Simulation summary

1. gaseous MnCp(CO)2(NH3)⁺, doublet, cation of: amminedicarbonyl(cyclopentadienyl)manganese: ωB97M-V//ωB97X-D3(BJ) electronic energy of the sextet relative to the doublet 0.47 eV